First-principles data

Compound & Space group & Method & D(EF) [per eV per atom] \\
\hline
Sc4NiSi8 & Pmm2, #25 & r2SCAN & 0.27 \\